First-principles data

compound & space group & method & result \\
\hline
Y8Pt3AsTe4 & R-3m & r2SCAN+rVV10 & Y 4d partial density of states at the Fermi level per eV per Y atom 1.06; Pt 5d partial density of states at the Fermi level per eV per Pt atom 0.12; As 4s partial density of states at the Fermi level per eV per As atom 0.005; As 4p partial density of states at the Fermi level per eV per As atom 0.15; Te 5s partial density of states at the Fermi level per eV per Te atom 0.013; Te 5p partial density of states at the Fermi level per eV per Te atom 0.13 \\
Fe$_{5}$V$_{5}$Si$_{6}$ & Amm2 & r²SCAN & V 3d partial density of states at the Fermi level per eV per V atom 0.87; Fe 3d partial density of states at the Fermi level per eV per Fe atom 0.69; Si 3p partial density of states at the Fermi level per eV per Si atom 0.072 \\
ZnCo$_{2}$Ge & Fm-3m & r²SCAN & Co 3d partial density of states at the Fermi level per eV per Co atom 0.50; Zn 3d partial density of states at the Fermi level per eV per Zn atom 0.016; Ge 4s partial density of states at the Fermi level per eV per Ge atom 0.018; Ge 4p partial density of states at the Fermi level per eV per Ge atom 0.17 \\
PtFeO$_{4}$ & Cmmm & r2SCAN+U & Fe 3d partial density of states at the Fermi level per eV per Fe atom 0.15; Pt 5d partial density of states at the Fermi level per eV per Pt atom 0.70; O 2p partial density of states at the Fermi level per eV per O atom 0.38 \\
SnAuY & P6$_{3}$mc & r²SCAN & Y 4d partial density of states at the Fermi level per eV per Y atom 0.23; Au 5d partial density of states at the Fermi level per eV per Au atom 0.033; Sn 5s partial density of states at the Fermi level per eV per Sn atom 0.004; Sn 5p partial density of states at the Fermi level per eV per Sn atom 0.065 \\
CoFeZr$_{2}$ & Fm-3m & r²SCAN & Zr 4d partial density of states at the Fermi level per eV per Zr atom 0.43; Fe 3d partial density of states at the Fermi level per eV per Fe atom 0.34; Co 3d partial density of states at the Fermi level per eV per Co atom 0.25 \\
In$_{4}$Ni$_{8}$Ca$_{3}$ & P6$_{3}$mc & r²SCAN & Ca 3d partial density of states at the Fermi level per eV per Ca atom 0.27; Ni 3d partial density of states at the Fermi level per eV per Ni atom 0.74; In 5s partial density of states at the Fermi level per eV per In atom 0.051; In 5p partial density of states at the Fermi level per eV per In atom 0.51 \\
In$_{6}$CoCa & P4/mmm & r²SCAN & Ca 3d partial density of states at the Fermi level per eV per Ca atom 0.30; Co 3d partial density of states at the Fermi level per eV per Co atom 1.01; In 5s partial density of states at the Fermi level per eV per In atom 0.047; In 5p partial density of states at the Fermi level per eV per In atom 0.32 \\
NiCoV$_{2}$Nb$_{2}$ & Amm2 & r²SCAN & Nb 4d partial density of states at the Fermi level per eV per Nb atom 0.85; V 3d partial density of states at the Fermi level per eV per V atom 0.93; Co 3d partial density of states at the Fermi level per eV per Co atom 0.89; Ni 3d partial density of states at the Fermi level per eV per Ni atom 0.70 \\
InZr$_{4}$C$_{2}$Se & P-6m2 & r²SCAN & Zr 4d partial density of states at the Fermi level per eV per Zr atom 0.30; In 5s partial density of states at the Fermi level per eV per In atom 0.025; In 5p partial density of states at the Fermi level per eV per In atom 0.11; C 2p partial density of states at the Fermi level per eV per C atom 0.022; Se 4p partial density of states at the Fermi level per eV per Se atom 0.022 \\
AcRh2Si & Cmcm & r²SCAN & Ac 6d partial density of states at the Fermi level per eV per Ac atom 0.40; Ac 5f partial density of states at the Fermi level per eV per Ac atom 0.084; Rh 4d partial density of states at the Fermi level per eV per Rh atom 0.36; Si 3p partial density of states at the Fermi level per eV per Si atom 0.24 \\
WNb$_{2}$Te$_{4}$Se$_{2}$ & R3m & r2SCAN+rVV10 & Nb 4d partial density of states at the Fermi level per eV per Nb atom 0.76; W 5d partial density of states at the Fermi level per eV per W atom 0.11; Te 5s partial density of states at the Fermi level per eV per Te atom 0.004; Te 5p partial density of states at the Fermi level per eV per Te atom 0.21; Se 4p partial density of states at the Fermi level per eV per Se atom 0.027 \\
Ag$_{2}$Mg$_{4}$Ca & P4$_{2}$/mnm & r²SCAN & Ca 3d partial density of states at the Fermi level per eV per Ca atom 0.51; Ag 4d partial density of states at the Fermi level per eV per Ag atom 0.022 \\
PbPdMg$_{5}$ & P4/mmm & r²SCAN & Pd 4d partial density of states at the Fermi level per eV per Pd atom 0.062; Pb 6s partial density of states at the Fermi level per eV per Pb atom 0.031; Pb 6p partial density of states at the Fermi level per eV per Pb atom 0.36 \\
VMn$_{3}$Se$_{8}$ & R-3m & r2SCAN+rVV10 & Mn 3d partial density of states at the Fermi level per eV per Mn atom 0.14; V 3d partial density of states at the Fermi level per eV per V atom 1.20; Se 4p partial density of states at the Fermi level per eV per Se atom 0.21 \\
Pd8Se2S & C2/m & r²SCAN & Pd 4d partial density of states at the Fermi level per eV per Pd atom 0.43; Se 4p partial density of states at the Fermi level per eV per Se atom 0.46; S 3p partial density of states at the Fermi level per eV per S atom 0.57 \\